Calculated properties

[HSE06] Cd4 Mn1 S4 Se1 in I-4: cell volume per atom = 25.5 A^3/atom
[MACE-MPA-0 (machine-learned potential)] AgInSeO5 in C2/c, neutral Se vacancy, 32-atom cell, from the pure elements: E_form = 7.14 eV
[r²SCAN] Br2 I4 Nb1 Rb2 in C2/m, selenium on the iodine site (3-fold site), 1 in every 16 substituted: cell length a = 10.43 Å, unit cell dimension b = 11.73 Å, length of lattice vector c = 7.760 Å, average distance from the dopant site to its nearest neighbor = 2.311 Å, ΔV_atom/V_atom = -0.572 %
[MACE-MPA-0 (machine-learned potential)] Fe1 Mn1 Ni3 Pd2 Pt1 in Pm: cell volume per atom = 13.4 A^3/atom
[PBEsol] Hf4O in Fdd2, (010) surface, 13.9 Å film: E_surf = 2.61 J m-2
[r²SCAN] C2 Mo1 Ta3 in P3m1: cell length a = 3.105 Å, length of lattice vector c = 9.702 Å
[PBEsol] chalcopyrite ZnSnAs2 in I-42d, Bi substituting for Sn, 1 in 8: substitution energy E_sub = 1.04 eV
[LDA] F2 O6 P2 Ti1 in P-3m1, nanosheet, layer count 1: VBM depth below vacuum = 8.01 eV
[r²SCAN] B6 Lu1 Mg1 Sc1 in P-6m2: cell volume per atom = 10.3 A^3/atom
[optPBE-vdW] In1 Pd3 in Pm-3m, strontium on the indium site, 1 in every 8 substituted: DOS within ~0.4 eV of E_F = 0.776 states/eV per atom
[PET-OMat-S (machine-learned potential)] Cu4 Mo1 O10 S1 in Cm: Debye characteristic temperature from elastic data = 273.6 K
[r²SCAN] MgLa2O4 in Cmce, (110) surface, 12.5 Å film: CBM depth below vacuum = 1.16 eV